DFT results

| formula | case | theory | remark | result |
|---|---|---|---|---|
| clean molybdenum (110) surface | reaction HfCl4 → HfCl3* + Cl* at a full inhibitor layer of ethanol (bound by EtOH → C2H5O* + ½ H2; 5.9 per nm²), 1.54 nm² supercell | optB88-vdW//r2SCAN+rVV10 | not checked against measurements; includes a rearrangement of the surface; the inhibitors move aside, over an unknown barrier | ΔE_rxn (separated reactants → adsorbed products) -1.16 eV |
| H-transfer step from adsorbed CH3NC(CH3)NC to the Ru(0001) surface, CH3NC(CH3)NC* → CH2NC(CH3)NC* + H* | - | r2SCAN+rVV10//rev-vdW-DF2 | not checked against measurements | reaction energy with each species adsorbed separately -0.37 eV |
| clean tungsten (110) surface | reaction Mo(CO)6 → Mo(CO)5* + CO* at a full inhibitor layer of iodoethane (bound by EtI → C2H4* + I* + ½ H2; 2.7 per nm²), 1.48 nm² supercell | rev-vdW-DF2//r2SCAN+rVV10 | not checked against measurements; the inhibitors move aside, over an unknown barrier | ΔE_rxn (separated reactants → adsorbed products) -0.95 eV |